Calculated properties

Pb6CdSe7 (I4/mmm) was studied in r²SCAN+rVV10, where its electron effective mass equals 0.19 electron masses.

Within DFT (PBEsol), Si3Ge7 (R3m) (remark: doubtful: the gap is so narrow that the bands may be inverted) is found to have an electron effective mass of 0.26 electron masses.

Cs2AuInH6 (Cm) was studied in DFT (r2SCAN), where its electron effective mass equals 1.06 electron masses.

Cd5STeSe3 (P1) was studied in DFT (r2SCAN), where its electron effective mass equals 0.10 electron masses.